According to r²SCAN+rVV10, the band of the O-H stretch of weakly hydrogen-bonded OH bonded to Si (one mode per cell) at the reacting site before the step O-H* + Si(nPr)Cl3 → O-SiCl3* + C3H8 on SiO2(101) (α-cristobalite, 4.9 single silanols/nm²) (1.6 nm² per periodic cell) (remark: such values missed their lab check in r2SCAN+rVV10) has a wave number (harmonic) of 3697 cm-1 and a harmonic vibrational frequency upon H-to-D isotopic substitution of 2693 cm-1.
At the rev-vdW-DF2 level, the band of the antisymmetric As-H stretch of AsH2 bonded to Ge (one mode per cell) at the reacting site after the step AsH3(g) → AsH2* + H* (at the two atoms of one dimer (bare Ge and bare Ge)) on Si(001)-2×1 with all other surface sites capped by H (2.4 nm² per periodic cell) (remark: the product may have lower forms) shows a wave number (harmonic) of 2081 cm-1.